compound & symmetry & case & theory & remark & result \\
\hline
ScAl & Pm-3m & B migration by the interstitial mechanism, under 1 bar each of B2H6 and H2, as if the solution stayed dilute and no compound formed & r2SCAN + harmonic transition-state theory & not checked against measurements; the whole cell distorts at a saddle, so it may depend much on the cell's size & log10 permeability in atoms/(m·s) at 100 °C 5.9 \\
hafnium mononitride (HfN) & Fm-3m, no. 225 & migration of the C interstitial, C replacing N at rest, the N atom kicked out, gas reference CH4 and H2 at 1 bar each, dilute, no compounds formed & PBEsol + harmonic transition-state theory on rescaled r2SCAN geometries and vibrations & not checked against measurements; reaching this path from the most stable site may cost more & log10 permeability in atoms/(m·s) at 100 °C -75.7; log10 permeability in atoms/(m·s) at 400 °C -29.5; log10 permeability in atoms/(m·s) at 800 °C -7.9 \\
molybdenum mononitride (MoN) & Pnma, no. 62 & migration of the F interstitial, along [010], the fastest diffusion direction, p(HF) = p(H2) = 1 bar, assuming a dilute solution and no compound formation & RPBE + harmonic transition-state theory on rescaled r2SCAN geometries and vibrations & not checked against measurements; the defect's cell may have distorted, which slightly raises its energy; the small cell strains the saddle, raising its energy & log10 permeability in atoms/(m·s) at 100 °C -69.1; log10 permeability in atoms/(m·s) at 400 °C -30.7; log10 permeability in atoms/(m·s) at 800 °C -12.8 \\
nickel monosilicide (NiSi) & Pnma, no. 62 & migration of the O interstitial, along [010], the fastest diffusion direction, p(H2O) = p(H2) = 1 bar, assuming a dilute solution and no compound formation & r2SCAN + harmonic transition-state theory & not checked against measurements & log10 permeability in atoms/(m·s) at 100 °C -18.0; log10 permeability in atoms/(m·s) at 400 °C -1.0; log10 permeability in atoms/(m·s) at 800 °C 7.0 \\
Pd2Si & P-62m & C migration by the interstitial mechanism, in the fastest direction, along [001], under 1 bar each of CH4 and H2, as if the solution stayed dilute and no compound formed & RPBE + harmonic transition-state theory on rescaled r2SCAN geometries and vibrations & not checked against measurements; one saddle of the network is mostly a move of host atoms, with an assumed prefactor; one hop wasn't confirmed by a DFT saddle, so a barrier may be higher & log10 permeability in atoms/(m·s) at 100 °C -35.4; log10 permeability in atoms/(m·s) at 400 °C -7.5; log10 permeability in atoms/(m·s) at 800 °C 5.7 \\
niobium metal (Nb) & Im-3m, no. 229 & migration of the Cl interstitial, p(HCl) = p(H2) = 1 bar, assuming a dilute solution and no compound formation & RPBE + harmonic transition-state theory on rescaled r2SCAN geometries and vibrations & not checked against measurements & log10 permeability in atoms/(m·s) at 100 °C -27.6; log10 permeability in atoms/(m·s) at 400 °C -7.7; log10 permeability in atoms/(m·s) at 800 °C 1.6 \\
cobalt disilicide (CoSi2) & Fm-3m, no. 225 & migration of the B interstitial, B replacing Co at rest, the Co atom kicked out, gas reference B2H6 and H2 at 1 bar each, dilute, no compounds formed & PBEsol + harmonic transition-state theory on rescaled r2SCAN geometries and vibrations & not checked against measurements; the lowest interstitial has a host atom off its site, which may take a high barrier to reach; in the undisturbed crystal it would dissolve less, bind to vacancies much more strongly and perhaps move faster; reaching this path from the most stable site may cost more; beyond the dilute limit, so only a formal value & log10 permeability in atoms/(m·s) at 100 °C -11.7; log10 permeability in atoms/(m·s) at 400 °C 6.2; log10 permeability in atoms/(m·s) at 800 °C 14.6 \\
moly disilicide (MoSi2) & I4/mmm, no. 139 & migration of the S interstitial, 1 bar S2 atmosphere, fastest transport direction, lying in the (001) plane, ideal dilute solution assumed, compound formation excluded & PBEsol + harmonic transition-state theory on rescaled r2SCAN geometries and vibrations & not checked against measurements & log10 permeability in atoms/(m·s) at 100 °C -68.8; log10 permeability in atoms/(m·s) at 400 °C -30.4; log10 permeability in atoms/(m·s) at 800 °C -12.6 \\